## Y4AsPS2 (P2/m)
r2SCAN results
resistivity times mean free path along worst axis: 19.1 ×10⁻¹⁶ Ω m²